Simulation summary

CeClNbO$_4$ in C2/m by r2SCAN meta-GGA => electron effective mass along b 43 m_e
CrFe$_2$Pt in I$\bar{4}$m2 by r2SCAN meta-GGA => bandgap calculated with spin–orbit coupling (SOC) 0.00 eV
V4Mn2Fe3 in P-3m1 by r2SCAN meta-GGA => minimum vanadium–iron bond distance d$_{min}$ 2.54 Å, minimum vanadium–manganese bond distance d$_{min}$ 2.54 Å
Rb2ZrS3 in Cmcm by HSE06 hybrid DFT => theoretical minimum direct band gap 2.62 eV, bandgap calculated with spin–orbit coupling (SOC) 2.62 eV
SSeTa$_4$ in P4mm by r²SCAN+rVV10 => Ta 5d contribution to N(E$_F$) in states per eV per Ta atom 0.76, Se 4p contribution to N(E$_F$) in states per eV per Se atom 0.11, S 3p contribution to N(E$_F$) in states per eV per S atom 0.12
AlV$_5$W$_2$ in I4/mmm by r2SCAN meta-GGA => ħω_p 4.53 eV, Fermi velocity v$_F$ (rms) 3.98 ×10⁵ m/s, ρλ 10.6 ×10⁻¹⁶ Ω m², lowest free-carrier plasma energy 4.51 eV, ħω_p (max) 4.57 eV, resistivity–mean free path product along the best axis 10.5 ×10⁻¹⁶ Ω m²
Pd$_2$PtTi in Cmcm by r2SCAN meta-GGA => titanium electric field gradient (V$_{zz}$) -1.96 ×10²¹ V/m², asymmetry parameter of the electric field gradient at Ti 0.07, size of the Ti NMR quadrupolar coupling C$_Q$ 11.7 MHz, max. NQR freq. (Ti) 2.51 MHz, palladium electric field gradient (V$_{zz}$) 5.17 ×10²¹ V/m², asymmetry parameter of the electric field gradient at Pd 0.09
AgGaLa$_2$S$_5$ in Cmc2$_1$ by r2SCAN meta-GGA => minimum gallium–sulfur bond distance d$_{min}$ 2.27 Å, minimum silver–sulfur bond distance d$_{min}$ 2.51 Å, minimum lanthanum–sulfur bond distance d$_{min}$ 2.82 Å
Ba$_2$NpO$_6$Ti in Fm$\bar{3}$m, Np-237 Moessbauer spectrometry by r2SCAN meta-GGA => chemical isomer shift of neptunium with respect to NpAl$_2$ -13 mm/s
YZrAs2 in R-3m by r2SCAN meta-GGA => theoretical bandgap energy 0.00 eV
Al$_2$BaNi$_2$ in P4/nmm by r2SCAN meta-GGA => spectral width of the indefinite-permittivity range 0.00 eV, ⟨ε$_2$^inter⟩ (800–2500 nm) 33
AlMn$_5$ in Cmmm by r2SCAN meta-GGA => average volume of manganese atoms by Bader partitioning 14.8 Å3, average volume of aluminum atoms by Bader partitioning 14.3 Å3
AuSb$_2$Sc$_6$ in P$\bar{6}$2m by r2SCAN meta-GGA => average Sc Bader charge 1.32 e, average Au Bader charge -3.33 e, average Sb Bader charge -2.31 e
LiNa$_3$Np$_2$O$_6$ in C2/m by r²SCAN+U => magnetisation μ$_{0M}$ 0.42 T
Mo$_4$W in I4/m by r2SCAN meta-GGA => average volume of tungsten atoms by Bader partitioning 16.8 Å3, average volume of molybdenum atoms by Bader partitioning 15.4 Å3
C$_{34}$H$_{28}$N$_4$ in C2/m by r²SCAN+rVV10 => energy separation ΔE to the next valence band 0.50 eV
NiPSc in Pnma by r2SCAN meta-GGA => density of states at the Fermi energy 0.050 per eV per atom
CaHgBr2 in R-3m by HSE06 hybrid DFT => theoretical minimum direct band gap 4.05 eV, bandgap calculated with spin–orbit coupling (SOC) 3.67 eV, theoretical direct band gap with SOC 3.96 eV
Ga$_3$Ir$_2$RhTi$_3$ in P$\bar{6}$2m by r2SCAN meta-GGA => ħω_p 1.29 eV, Fermi velocity v$_F$ (rms) 2.68 ×10⁵ m/s, ρλ 82.6 ×10⁻¹⁶ Ω m², lowest free-carrier plasma energy 1.03 eV, ħω_p (max) 1.41 eV, resistivity–mean free path product along the best axis 71.8 ×10⁻¹⁶ Ω m²
Ca3AuAl3Si2 in P-62m by r2SCAN meta-GGA => minimum aluminum–silicon bond distance d$_{min}$ 2.69 Å, minimum gold–aluminum bond distance d$_{min}$ 2.76 Å, minimum calcium–gold bond distance d$_{min}$ 2.96 Å
Ir$_3$PtSb$_4$Sr$_2$ in P$\bar{4}$m2 by r2SCAN meta-GGA => absorptive part of the interband relative permittivity at 0.5 eV 42, absorptive part of the interband relative permittivity at 0.75 eV 49, absorptive part of the interband relative permittivity at 1 eV 26, absorptive part of the interband relative permittivity at 1.25 eV 25, absorptive part of the interband relative permittivity at 1.5 eV 19, absorptive part of the interband relative permittivity at 2 eV 8.9
PdPt$_{15}$Zn$_4$ in P4/mmm by r2SCAN meta-GGA => cell volume per atom 14.8 A^3/atom
BaCu$_6$Ge$_2$S$_8$ in Pbcm by r2SCAN meta-GGA => minimum germanium–sulfur bond distance d$_{min}$ 2.21 Å, minimum copper–sulfur bond distance d$_{min}$ 2.27 Å, minimum barium–sulfur bond distance d$_{min}$ 3.05 Å
Na6VBr8 in Fm-3m by r²SCAN+U+rVV10 => magnetisation μ$_{0M}$ 0.087 T
LaPd$_4$Sr$_3$ in P4/mmm by r2SCAN meta-GGA => shear elastic modulus 20.6 GPa, modulus of elasticity in tension 54.1 GPa, transverse contraction ratio 0.32, calculated density 6.76 g cm⁻³, bulk modulus (K) 49.0 GPa, elastic anisotropy index Aᵁ 0.47
RhCu6 in R-3m by r2SCAN meta-GGA => density of states at the Fermi energy 0.31 per eV per atom
MoO$_6$W in R3m by r2SCAN meta-GGA => tungsten electric field gradient (V$_{zz}$) 14.1 ×10²¹ V/m², asymmetry parameter of the electric field gradient at W 0.00, molybdenum electric field gradient (V$_{zz}$) 4.56 ×10²¹ V/m², asymmetry parameter of the electric field gradient at Mo 0.00, size of the Mo NMR quadrupolar coupling C$_Q$ 2.42 MHz, max. NQR freq. (Mo) 0.727 MHz
AsO$_4$Sb in P2$_1$/c by r2SCAN meta-GGA => r2SCAN band gap before spin-orbit correction 3.40 eV
CrB-type CaSi in Cmcm by r2SCAN meta-GGA => Si 3p orbital occupancy per atom 3.6, occupied Si 3p band center relative to the Fermi level -2.85 eV
CeRb$_2$Se$_4$Sn in P2/m by r²SCAN+rVV10 => average electron effective mass 17.00 m_e
B$_4$CrLu in Pbam by r2SCAN meta-GGA => theoretical bandgap energy 0.00 eV
CuHfMgPt in F$\bar{4}$3m by r2SCAN meta-GGA => real permittivity ε′ at 633 nm -3.7, imaginary part of the relative permittivity at 633 nm 7.2